DFT results

We ran PBEsol on r2SCAN+rVV10 geometries on an unsupported (110) nanosheet comprising 5 cationic layers of orthorhombic Pca21-Hf0.5Zr0.5O2 (bare faces, alternately stacked Hf and Zr planes, polar direction parallel to c) (remark: not checked against measurements) and found that its surface energy per unit area (mean of both faces) is 1.72 J/m2, its total energy relative to the bulk m-phase (P21/c) is 843.8 meV per cation, its parent bulk phase energy with the monoclinic (P21/c) bulk set to zero is 55.8 meV per cation and its magnitude of the vacuum-level step across the film is 0.26 eV.
We ran r2SCAN+rVV10 on an m-HfO2 (-101) slab in vacuum (P21/c, 8 cation layers) (clean surface, 2×1 supercell) (remark: not checked against measurements) and found that its surface energy per unit area (mean of both faces) is 1.85 J/m2, its total energy relative to the bulk m-phase (P21/c) is 500.6 meV per cation and its magnitude of the vacuum-level step across the film is 0.00 eV.
We ran PBEsol on r2SCAN+rVV10 geometries on a free-standing (-101) film of 8 cation layers cut from monoclinic (P21/c) ZrO2 (with 1 × (O replaced by 2 F) on each face per 35 Å² cell) (remark: not checked against measurements) and found that its surface energy per unit area (mean of both faces, relative to the crystal and free HF and H2O at 0 K) is 0.22 J/m2, its energy above the monoclinic bulk (space group P21/c), with HF and H2O referenced to the free molecules at 0 K is 60.7 meV per cation, its ΔE per O → 2 F exchange vs. the bare slab (HF in, H2O out, negative if favorable) is -2.476 eV and its magnitude of the vacuum-level step across the film is 0.00 eV.